Simulation summary

thermal ALD of rhodium films on Rh(111) from Rh(CH2CHCH2)3, with O3 as the second reactant, doses: 10 Pa for 2 s then 100 Pa for 10 s, with 5 s purges | a mean-field microkinetic model on optB88-vdW//rev-vdW-DF2 (worse than guessing on published processes) (remark: this model missed its lab check; depends on steps whose barriers are unknown; the model has no sink for the precursor's carbon, so any that stays limits growth; no growth of Rh, with solid RhO2 favoured; that may be false, as this functional puts deposition too far uphill) | net growth per cycle (GPC) of Rh at 100 °C: 0.00 atoms/nm²